{"compound": "ScSI", "space_group": "Pmmn", "method": "optB86b-vdW", "E_f [eV per atom]": -1.71}
{"compound": "Sc3CrO6", "space_group": "R-3", "method": "r²SCAN", "E_f [eV per atom]": -3.51}